Calculated properties

We ran DFT (r2SCAN) on a neutral Si vacancy in Fe3Co4Si in I4/mmm (32-atom cell) and found that its DOS within ~0.4 eV of E_F is 0.276 states/eV per atom, its degree of spin polarisation around E_F is 14.69 %, its total spin moment m_s of the cell is 59.96 μ_B and its maximum site-projected spin moment is 3.073 μ_B.

When V substituting for Mo in NbMoCr4 in F-43m (1 in 4) is calculated with DFT (r2SCAN), the length of lattice vector a is 6.830 angstrom, the average distance from the impurity site to the 16 nearest atoms is 2.850 angstrom and the relative change in volume per atom is -0.501 %.

When In3GaSc2P6 in C222 is calculated with PET-OMAD-S (machine-learned potential), the Debye temperature from elastic wave velocities is 253.6 K.

We ran HSE06+D3(BJ) on rhombohedral Sn3TeSe8 in R-3m, No. 166 and found that its calculated lowest direct bandgap is 1.220 eV.

We ran PBEsol+DMFT on Ca substituting for La (Ca_La) in rhombohedral La-Ru-Co compound LaRuCo2 in R3m, No. 160 (site fraction 1/8) and found that its largest persistent d-electron local moment in the paramagnet is 0.747 μ_B and its largest instantaneous d-shell magnetic moment is 1.611 μ_B.

When In substituting for Ge (In_Ge) (site 1 of 2) in monoclinic Al2Ge2O7 in P21/m, No. 11 (site fraction 1/8) is calculated with DFT (LDA), the total spin moment m_s of the cell is 1 μ_B and the maximum site-projected spin moment is 0.274 μ_B.

When tetragonal Nb2Ti2CN3(110) surface in P4mm, No. 99 (6.5-Å-thick slab) is calculated with PBEsol+DMFT, the largest persistent d-electron local moment in the paramagnet is 0.122 μ_B, the largest instantaneous d-shell magnetic moment is 1.643 μ_B and the mass enhancement factor is 1.128.

When a neutral Ti vacancy (site 2 of 3) in Ti5TaC5 in P-1 (33-atom cell) is calculated with r²SCAN+SOC, the DOS within ~0.4 eV of E_F is 0.352 states/eV per atom.

We ran hybrid DFT (HSE06) on W substituting for Al (W_Al) (site 2 of 2) in D022 vanadium trialuminide in I4/mmm, No. 139 (6.67% W-doped) and found that its DOS within ~0.4 eV of E_F is 0.313 states/eV per atom.

We ran HSE12 on the (10-10) surface of FeNi2 in P-62m (5.9 Å film) (remark: doubtful: the cells may be in different spin or electronic states, so their differences needn't come from the stated change) and found that its DOS within ~0.2 eV of E_F is 0.213 states/eV per atom, its degree of spin polarisation around E_F is 17.33 % and its maximum site-projected spin moment is 3.340 μ_B.

When trigonal Hf-Ta-V compound HfTa3V8 in P3m1, No. 156 is calculated with hybrid DFT (HSE06), the DOS within ~0.4 eV of E_F is 0.964 states/eV per atom.

We ran hybrid DFT (HSE06) on a neutral Si vacancy in ScCu2Si in Cmcm (32-atom cell, from the pure elements) (remark: doubtful: it includes the strain energy of another functional's geometry) and found that its E_form is 1.95 eV.